First-principles data

At the ωB97M-V//r2SCAN+rVV10 level, AlMe3 adsorbed on the bare (110) surface of GaP (not dissociated, surface concentration 0.80E14 cm-2) (remark: the same calculation in r2SCAN+rVV10 missed its lab check; counts from the monomer, though the vapour can be largely dimers) shows an adsorption energy E_ads (negative = exothermic) of -1.38 eV.
According to r2SCAN+rVV10, the reaction Si2H6(g) + H* → SiH3* + SiH4(g) (exchange with a surface group; the molecule's Si atom gives one of its own H atoms to the leaving group, and takes the surface's) at a surface Si atom on Si(110) surface with H termination (slab model with a 1.25 nm² lateral cell) has a d(Si–Si) at the TS (bond formed) of 2.97 Å, a TS bond distance Si-H, shorter of the two bonds formed in the reaction of 1.56 Å, a TS bond distance Si-H, longer of the two bonds formed in the reaction of 2.21 Å, a transition-state interatomic distance of the Si–Si bond broken in the reaction of 2.60 Å, a R(Si-H) in the transition-state geometry, shorter of the two bonds broken of 1.52 Å and a transition-state interatomic distance of the Si–H bond broken in the reaction, larger of two values of 1.84 Å.
According to HSE06 + one-dimensional multiphonon theory, C_i in α-alumina in R-3c (net magnetization 1 μB (q = +1), 0 μB (q = 0), metastable geometry for q = +1) (remark: one charge is never the lowest (negative U); depends on where the coupling is taken; such values missed their lab check badly, and real capture can be far faster) has a σ_p(T = 300 K) for direct multiphonon capture of a hole at a defect of charge 0 of 2e-22 cm², a σ_p(T = 150 K) for direct multiphonon capture of a hole at a defect of charge 0 of 1.5e-22 cm², a σ_p(T = 450 K) for direct multiphonon capture of a hole at a defect of charge 0 of 5.8e-22 cm², a nonradiative hole capture coefficient at 300 K, direct multiphonon emission, for a centre initially in charge state 0 of 1.6e-15 cm³/s and an activation energy of the hole capture cross section near 300 K for charge state 0 of 0.04 eV.
At the transition-state theory on RPBE with PBEsol's prefactor level, the isolated Ir adatom on Ru(0001) at an A step (square microfacet) (remark: the same calculation in r2SCAN+rVV10 missed its lab check on barriers) shows a Γ_hop per path on the terrace at 25 °C of 150 s⁻¹, a Γ_hop per path on the terrace at 100 °C of 18000 s⁻¹, a Γ_hop per path on the terrace at 250 °C of 3.9e+06 s⁻¹ and a Γ_hop per path on the terrace at 400 °C of 7.9e+07 s⁻¹.
According to TASK, a threefold-coordinated Si atom (Si_3≡Si•) near the interface of Al2O3/SiO2 on Si(001) (top interface SiO2/Si(001), no. 1, 0.5 Å on the Si side) (remark: one site in one model; shallow levels aren't counted) has a ground-state charge state in the p-type limit (E_F at the Si VBM) of 0.00 e and a defect charge state with the Fermi level at the Si conduction band edge of -1 e.
At the DD-PBE0 on HSE06 geometries level, Fe_Ga–V_N in wurtzite gallium nitride in P63mc (charge +1, spin 5/2, about Cs symmetry, nucleus: Ga with 4 N at 1.94 to 1.95 Å, 3.2 Å from the atom with the most spin) shows an e²qQ/h for ⁶⁹Ga of 3.96 MHz and a local spin population from Voronoi analysis of 0.014 electrons.
According to one-shot HSE06 on r2SCAN+rVV10 orbitals and geometries, an M-phase (P21/c) Hf0.5Zr0.5O2 (010) film with 6 layers of metal ions and vacuum on both sides (Hf/Zr/Hf/Zr plane sequence, 2 O replaced per side per 27 Å² cell, with 2 F for every O removed) (remark: not checked against measurements; the k-mesh can miss a band edge) has an ionization energy averaged over both surfaces of 9.88 eV, an electron affinity E_vac − E_C (avg. of both sides) of 4.25 eV and a theoretical E_gap (counting any surface states) of 5.63 eV.
At the ωB97X-D3(BJ) level, gaseous RuCpCl(CO)2 (name: dicarbonylchloro(cyclopentadienyl)ruthenium) shows a shortest central atom–ligand distance d(Ru–C) of 1.888 Å, a max. central atom-ligand distance d(Ru-C) of 2.247 Å, a d(Ru–Cl) of 2.368 Å, a C–Ru–C angle of 92 deg, a C–Ru–Cl valence angle of 89 deg and a C–Ru–Cg angle (Cg = Cp ring centroid) of 127 deg.